Simulation summary

According to r2SCAN+rVV10, Rb2In2As2O in #12 has a mean on site force constant (Rb) of 32 N/m, a mean on site force constant (In) of 156 N/m, a mean on site force constant (As) of 105 N/m and a mean on site force constant (O) of 123 N/m.
According to r2SCAN meta-GGA, MgSn2O3 in #62 (at 300 K) has a median free path (heat carriers) of 24 nm, a median speed (heat carriers) of 2.1 km/s and a median lifetime (heat carriers) of 10 ps.